Simulation summary

## W₅Ta₄ [I4/mmm], vanadium-on-tungsten substitution (next to 8 W), substitution level 1/15
HSE06 hybrid DFT results
substitution energy E_sub: 0.26 eV

## Bi₂Sb₄Se₃Te₆ [P3m1], magnesium-on-bismuth substitution (next to 6 Te), substitution level 1/6
PET-OMat-S+D3(BJ) (machine-learned potential) results
substitution energy E_sub: -1.00 eV

## AlGa₃PAs₃ [Pmm2], silicon-on-aluminum substitution, substitution level 1/4
PET-MAD-S 1.6 (machine-learned potential) results
substitution energy E_sub: 1.25 eV

## Nb₃Se₄ [P6₃/m], cobalt-on-niobium substitution, substitution level 1/12
SOGGA results
remark: doubtful: it includes the strain energy of another functional's geometry
substitution energy E_sub: 2.01 eV

## Al₄NPAs₂ [Pmm2], sulfur-on-nitrogen substitution, substitution level 1/4
MACE-MPA-0 (machine-learned potential) results
substitution energy E_sub: -0.82 eV

## ZrHf₂Al₄C₆ [R3m], boron-on-carbon substitution (site 2 of 6), substitution level 1/24
r2SCAN meta-GGA results
substitution energy E_sub: 2.34 eV

## Zr2WMo3 [R-3m], Nb substituting for W, 1 in 4
DFT (PBEsol) results
substitution energy E_sub: 0.12 eV

## CuAu-ordered InCuS₂ [P4̄m2], bismuth-on-sulfur substitution, substitution level 1/16
MACE-MPA-0+D3(BJ) (machine-learned potential) results
substitution energy E_sub: 2.17 eV

## NiZnLaGe₂ [I4̄m2], indium-on-zinc substitution, substitution level 1/5
SevenNet-0 (machine-learned potential) results
substitution energy E_sub: 0.66 eV

## Mo₂VTiO₆ [R3], scandium-on-titanium substitution, substitution level 1/4
r2SCAN meta-GGA results
remark: doubtful: the cells may differ in a second way, such as a distortion that only some of them made, so their differences needn't come from the stated change
substitution energy E_sub: -1.56 eV

## Mo₂Ta₃ [R3̄m], zirconium-on-tantalum substitution (next to 7 Mo and 7 Ta), substitution level 1/21
r2SCAN meta-GGA results
substitution energy E_sub: 0.65 eV

## In₃Pd₁₂Pt [P4/mmm], mercury-on-indium substitution (site 1 of 2), substitution level 1/6
r2SCAN+SOC results
remark: doubtful: it includes the strain energy of another functional's geometry
substitution energy E_sub: 1.23 eV